formula & space group & method & DOS near E$_F$ (about ±0.4 eV) [states/eV per atom] \\
\hline
PbGeTe3 & P-31m & LAK & 0.458 \\